| formula | space group | functional | result |
|---|---|---|---|
| SrAg₂Cs₂Br₆ | C2/m | r2SCAN+rVV10 | electron effective mass along a direction 7° from the reciprocal axis c* 0.49 m₀; m_e* perpendicular to that axis 0.37 m₀ |
| TlFr₃As | Cmcm | r2SCAN+rVV10 | Tl 6s orbital occupancy per atom 1.6; centroid of the occupied Tl 6s PDOS (E_F = 0) -6.21 eV; Tl 6p orbital occupancy per atom 1.9; As 4s orbital occupancy per atom 1.8; centroid of the occupied As 4s PDOS (E_F = 0) -9.68 eV; As 4p orbital occupancy per atom 4.4 |